Calculated properties

* W4SSe7 (P3m1), neutral S-on-W antisite (site 4 of 4), 36-atom cell: PBE+D3(BJ) average outward displacement of the defect's nearest neighbors 0.063 Å, largest displacement magnitude among host-lattice atoms 0.115 Å